Simulation summary

With the Bethe-Salpeter equation (on r2SCAN's bands), we obtain for LiNbO3-type zinc metatitanate a total oscillator strength per unit volume of the lowest-energy bright exciton of 1.32 per nm³, a singlet–triplet exchange splitting of the lowest exciton of 99.6 meV, a BSE binding energy of the lowest singlet exciton of 0.596 eV and an energy of the first bright exciton relative to the lowest singlet exciton of 101 meV. Calculations on α-sodium disilicate with the Bethe-Salpeter equation (on r2SCAN's bands) yield a total oscillator strength per unit volume of the lowest-energy bright exciton of 0.31 per nm³, a singlet–triplet exchange splitting of the lowest exciton of 192.3 meV, a polarization-maximized oscillator strength of the lowest bright excitonic transition of 0.9 per nm³, a BSE binding energy of the lowest singlet exciton of 1.236 eV, an energy of the first bright exciton relative to the lowest singlet exciton of 0.000 meV and an offset above S$_{1}$ of the lowest singlet exciton that is not optically dark of 0.000 meV.